{"compound": "MnB₂TiO₆", "space_group": "R3̄, rhombohedral", "system": "neutral interstitial Li (Liᵢ), 40-atom cell, from the pure elements", "method": "SCAN+rVV10", "remark": "doubtful: it includes the strain energy of another functional's geometry", "defect formation enthalpy ΔHf [eV]": 0.07}
{"compound": "LaIn2BiSe4", "space_group": "P2/m", "system": "neutral Se vacancy (next to 2 Bi, 3 In and 1 La), 32-atom cell, from the pure elements", "method": "DFT (LDA)", "remark": "doubtful: it includes the strain energy of another functional's geometry", "defect formation enthalpy ΔHf [eV]": 2.18}
{"compound": "CaY2AlO", "space_group": "P4/mmm", "system": "neutral O vacancy, 30-atom cell, from the pure elements", "method": "DFT-PBEsol", "defect formation enthalpy ΔHf [eV]": 7.04}
{"compound": "Sn₃Ag₂La₂", "space_group": "P2₁/m, monoclinic", "system": "neutral missing Sn atom (VSn) (6-fold site), 28-atom cell, from the pure elements", "method": "DFT (LDA)", "remark": "doubtful: it includes the strain energy of another functional's geometry", "defect formation enthalpy ΔHf [eV]": 2.60}
{"compound": "SnGe₃", "space_group": "C2/m, monoclinic", "system": "neutral Sn on the Ge site (SnGe) (site 6 of 6), 32-atom cell, Sn-rich", "method": "DFT (r2SCAN)", "defect formation enthalpy ΔHf [eV]": 0.17}
{"compound": "FeIr7", "space_group": "Fm-3m", "system": "neutral Ir vacancy (site 1 of 3), 32-atom cell, Ir-rich", "method": "PET-OMat-S (machine-learned potential)", "defect formation enthalpy ΔHf [eV]": 2.02}
{"compound": "FeNaGe₂O₆", "space_group": "C2/c, monoclinic", "system": "neutral missing Fe atom (VFe), 40-atom cell, from the pure elements", "method": "DFT-PBEsol", "remark": "not the ground state", "defect formation enthalpy ΔHf [eV]": 3.86}
{"compound": "GaCrAg₂O₄", "space_group": "C2/m, monoclinic", "system": "neutral missing O atom (VO) (next to 1 Ag and 3 Ga), 32-atom cell, from the pure elements", "method": "DFT-PBEsol", "defect formation enthalpy ΔHf [eV]": 3.85}
{"compound": "Hf5Pt3", "space_group": "P63/mcm", "system": "neutral Hf interstitial, 32-atom cell, Hf-rich", "method": "PET-MAD-S 1.6 (machine-learned potential)", "defect formation enthalpy ΔHf [eV]": 3.13}
{"compound": "Cd₃CaO₄", "space_group": "P4/mmm, tetragonal", "system": "neutral missing Cd atom (VCd) (site 2 of 2), 32-atom cell, from the pure elements", "method": "DFT-PBEsol", "defect formation enthalpy ΔHf [eV]": 4.15}
{"compound": "In₅As₂Sb₃", "space_group": "Cm, monoclinic", "system": "neutral interstitial O (Oᵢ), 30-atom cell, from the pure elements", "method": "DFT (r2SCAN)", "defect formation enthalpy ΔHf [eV]": -0.97}
{"compound": "MgCu2In", "space_group": "P63/mmc", "system": "neutral Cu vacancy, 32-atom cell, from the pure elements", "method": "PET-OMat-S (machine-learned potential)", "defect formation enthalpy ΔHf [eV]": 0.55}
{"compound": "CuScCaS₂Te", "space_group": "Cmcm, orthorhombic", "system": "neutral missing Sc atom (VSc), 36-atom cell, from the pure elements", "method": "DFT-PBEsol", "defect formation enthalpy ΔHf [eV]": 4.97}
{"compound": "Zn₂HgS₃", "space_group": "R3, rhombohedral", "system": "neutral missing Hg atom (VHg) (site 1 of 2), 24-atom cell, from the pure elements", "method": "r2SCAN+SOC", "defect formation enthalpy ΔHf [eV]": 2.90}
{"compound": "Ag₃Ca₄Ge", "space_group": "R3̄m, rhombohedral", "system": "neutral interstitial B (Bᵢ), 32-atom cell, from the pure elements", "method": "DFT (LDA)", "remark": "doubtful: it includes the strain energy of another functional's geometry", "defect formation enthalpy ΔHf [eV]": 1.67}
{"compound": "ZnLa₄Mg₃", "space_group": "P4/mmm, tetragonal", "system": "neutral missing Mg atom (VMg) (8-fold site), 32-atom cell, from the pure elements", "method": "PET-OMat-S (machine-learned potential)", "defect formation enthalpy ΔHf [eV]": 1.22}
{"compound": "Al₃CuNiPdY₃", "space_group": "P3, trigonal", "system": "neutral Y on the Al site (YAl), 27-atom cell, from the pure elements", "method": "DFT (r2SCAN)", "defect formation enthalpy ΔHf [eV]": 1.47}
{"compound": "MnLiSb", "space_group": "P4/nmm, tetragonal", "system": "neutral interstitial H (Hᵢ), 24-atom cell, from the pure elements", "method": "DFT (r2SCAN)", "defect formation enthalpy ΔHf [eV]": 0.83}
{"compound": "In4Ga2P3As3", "space_group": "Pm", "system": "neutral In-on-Ga antisite (next to 1 As and 3 P), 24-atom cell, from the pure elements", "method": "DFT-PBEsol", "defect formation enthalpy ΔHf [eV]": 0.17}
{"compound": "ScGe₃", "space_group": "Cmcm, orthorhombic", "system": "neutral Ge on the Sc site (GeSc), 32-atom cell, Ge-rich", "method": "DFT-PBEsol", "defect formation enthalpy ΔHf [eV]": 1.77}
{"compound": "InNb₃", "space_group": "P4/mmm, tetragonal", "system": "neutral Nb on the In site (NbIn), 32-atom cell, Nb-rich", "method": "hybrid DFT (HSE06)", "remark": "doubtful: it includes the strain energy of another functional's geometry", "defect formation enthalpy ΔHf [eV]": 0.27}
{"compound": "Ta2Nb2MoP5", "space_group": "P-6m2", "system": "neutral Ta interstitial, 30-atom cell, from the pure elements", "method": "hybrid DFT (HSE06)", "remark": "doubtful: it includes the strain energy of another functional's geometry", "defect formation enthalpy ΔHf [eV]": 6.97}
{"compound": "AlIn₂Sc₅N₈", "space_group": "C222, orthorhombic", "system": "neutral missing Sc atom (VSc) (site 4 of 4), 48-atom cell, from the pure elements", "method": "hybrid DFT (HSE06)", "remark": "doubtful: it includes the strain energy of another functional's geometry", "defect formation enthalpy ΔHf [eV]": 11.02}
{"compound": "ZrTl₄Te₄", "space_group": "C2/m, monoclinic", "system": "neutral missing Tl atom (VTl) (5-fold site), 27-atom cell, from the pure elements", "method": "DFT (r2SCAN)", "defect formation enthalpy ΔHf [eV]": 1.16}